Simulation summary

1. Mn substitutional for Cu at the θ-CuAl2 (211) twin boundary, solute at the Cu site with the most free volume, 1 atom per 0.74 nm²: DFT-r2SCAN (remark: not checked against measurements) segregation energy relative to a substitutional site in bulk CuAl2 (negative = favorable segregation) -0.23 eV
2. WSe2 (2H polytype, P63/mmc) containing 6.7×10²⁰ N atoms per cm³ on 2.08% of its Se lattice sites, layered crystal in bulk form, neutral dopant superlattice, r2SCAN+rVV10 cell parameters of the undoped host, SOC excluded: r²SCAN on r²SCAN+rVV10 geometries (remark: not checked against measurements; its carriers are neither clearly free nor bound; the valence band edge is ill-defined) theoretical mean energy of the minority-spin in-gap impurity band above the valence band maximum 0.07 eV, theoretical bottom of the in-gap minority-spin impurity band, measured from the valence band maximum -0.05 eV, theoretical minority-spin in-gap impurity band maximum above the valence band edge 0.23 eV, degree of filling of the minority-spin dopant band in the forbidden gap 31 %, weight of the minority-spin in-gap impurity states on the N site 12 %, projection of the spin-down (minority) in-gap impurity band onto the atoms adjacent to N 16 %
3. oxygen-deficient m-Hf0.5Zr0.5O2, S.G. P21/c, 3.12% of the oxygen sublattice vacant without charge compensation, in-plane lattice fixed to the polar phase's (111) plane at 0% biaxial strain, most stable orientation of this phase, one Hf16Zr16O62 special quasirandom structure: r²SCAN+rVV10 (remark: the monoclinic phase is strongly distorted) Z*(Hf), mean 5.32 e, Z*(Zr), mean 5.05 e, Z*(O), mean -2.67 e
4. Si–O scission in SiO2 by F⁻(aq) with NH4⁺(aq) (cluster model: SiF3-OSi(OH)3), associative mechanism, 3 additional explicit waters, preformed etchant complex at 1 mol/L: PBE0-D3(BJ)/SMD//B3LYP-D4 (remark: this method missed its lab check) Gibbs free energy of the fourth intermediate (adduct) relative to the separated reactants at 25 °C -0.3 kJ/mol, free energy of TS5 (Si-O bond breaking) at 25 °C with respect to the separated reactants -0.5 kJ/mol, Gibbs energy ΔG of the post-reactive complex relative to the reactants at infinite separation (25 °C) -27.7 kJ/mol
5. cubic Y2O3 (space group Ia-3, cubic), Zr(Y) defect, lowest-energy configuration for each charge state: DD-r²SCAN (remark: not checked against measurements) lowest eigenvalue of the elastic dipole tensor in charge state -1, with the Fermi level at the VBM (positive for lattice expansion) -3.8 eV, P2 (principal elastic dipole components ordered P1 ≤ P2 ≤ P3, positive = expansive), q = -1, EF = E_VBM 0.4 eV, largest principal value of the elastic dipole tensor in charge state -1 with the Fermi level at the VBM (positive for lattice expansion) 2.7 eV
6. amorphous In-Zn oxide (In:Zn = 1:2), O atom (bonded to 4 Zn; 3.77 Å from the defect) at an O vacancy (charge +2; the missing O was bonded to 1 In and 3 Zn; nearest metals Zn at 2.0 Å, Zn at 2.2 Å, In at 2.4 Å, Zn at 2.7 Å and Zn at 3.3 Å): DFT-r2SCAN (remark: not checked against measurements; a learned potential made the glass; includes a lasting rearrangement of the glass; without the cell's charged background, about 0.2 eV higher per unit of positive charge; with the core hole its sign may differ) O 1s BE shift (initial state only) vs. mean O BE of the defect-free film 0.63 eV, initial-state ΔBE(O 1s) vs. the same atom without the defect 0.20 eV
7. a-InGaZnO4 with a surface OH coverage of 6.9 per nm², reaction [C6H6N]* + MoO2Cl2 → Cl* + [C6H6N]MoO2Cl at a full inhibitor layer of aniline (bound by aniline + OH* → C6H6N* + H2O; 4.3 per nm²), less one molecule per cell,, cell footprint 1.16 nm², gas pressure set to 10 Pa: transition-state theory on HSE06-D3(BJ)//r²SCAN+rVV10 (remark: not checked against measurements; an unconfirmed saddle; in the adsorbed product the ligand only bridges to the surface; one patch of a glass that a learned potential made; the slab has a lower form; with estimated vibrations) log10(net TOF / s⁻¹) at 250 °C, without competing reactions -3.0, log10(net TOF / s⁻¹) at 400 °C, without competing reactions -1.2, log10(net TOF / s⁻¹) at 550 °C, without competing reactions -0.1
8. bare Ru(0001), reaction MoO2Cl2 → MoO2Cl* + Cl* at a full inhibitor layer of 3-hexyne (bound by hexyne → C6H9* + ½ H2; 3.2 per nm²), less one molecule per cell,, 1.57 nm² cell: rev-vdW-DF2//r²SCAN+rVV10 (remark: not checked against measurements) adsorbed-product state energy with respect to the isolated reactants -2.24 eV